Calculations on a neutral Mg-site vacancy (next to 12 Cu and 4 Mg) in ordered Mg0.75Cd0.25Cu2 (space group P-4m2) (supercell size: 24 atoms, reference: pure elements) with DFT-LDA (remark: doubtful: it includes the strain energy of another functional's geometry) yield a formation energy of 1.76 eV.